DFT results

## rhombohedral CdIn<sub>4</sub>As<sub>4</sub>S (R3m, no. 160), (11-20) surface plane, 6.5 Å thick film
r²SCAN+D3(BJ) results
CBM depth below vacuum: 4.28 eV

## Ga<sub>2</sub>SeS, isolated sheet
HSE06 hybrid DFT results
remark: doubtful
CBM depth below vacuum: 3.32 eV

## 2H-tin(IV) sulfide, isolated sheet, 4-layer stack
DFT-LDA results
CBM depth below vacuum: 5.53 eV
observed: SnS2 (P-3m1): electron affinity = 4.2 eV

## wurtzite AlN (P63mc), (10-10) surface, 13.5 Å film
DFT (PBEsol) results
CBM depth below vacuum: 3.01 eV
observed: AlN (P63mc): electron affinity = 1.9 eV

## SnSiO4 (I41/amd), (110) surface, 4.6 Å film
DFT (PBE) results
CBM depth below vacuum: 6.15 eV

## wurtzite InN (P63mc), (10-10) surface, 6.2 Å film
DFT (PBEsol) results
CBM depth below vacuum: 4.62 eV
observed: InN (P63mc): electron affinity = 5.8 eV (approximate)

## orthorhombic sodium nitrite (Imm2, no. 44), (110) surface plane, 14.8 Å thick film
revTPSS results
CBM depth below vacuum: 3.05 eV

## rhombohedral B<sub>2</sub>NP (R3m, no. 160), (11-20) surface plane, 5.8 Å thick film
HSE06 hybrid DFT results
CBM depth below vacuum: 3.87 eV

## rubidium tetrahydroborate, film with its surfaces parallel to the (001) planes, ~10 Å thick, indexed on the ordered crystal's axes
revPBE results
CBM depth below vacuum: 0.90 eV

## orthorhombic vanadia (Pmmn, no. 59), (010) surface plane, 11.6 Å thick film
DFT-LDA results
CBM depth below vacuum: 5.84 eV
observed: V2O5 (Pmmn): electron affinity = 6.46 eV

## AlGa5P6 (Cm), (010) surface, 5.8 Å film
HSE06@PBE results
CBM depth below vacuum: 4.80 eV

## 2H-aluminium phosphide, (10-10) surface plane, 16.7 Å thick film
LAK results
CBM depth below vacuum: 3.65 eV

## trigonal Al<sub>2</sub>NP (P3m1, no. 156), (11-20) surface plane, 3.5 Å thick film
DFT (PBEsol) results
CBM depth below vacuum: 3.16 eV

## rhombohedral InGaO<sub>3</sub> (R-3, no. 148), (10-11) surface plane, 8.6 Å thick film
DFT (PBEsol) results
CBM depth below vacuum: 5.22 eV

## orthorhombic lithium gallium sulfide, (010) surface plane, 15.8 Å thick film
DFT-LDA results
CBM depth below vacuum: 3.77 eV

## MnPtSeS<sub>3</sub>, isolated sheet
HSEsol results
remark: doubtful
CBM depth below vacuum: 5.62 eV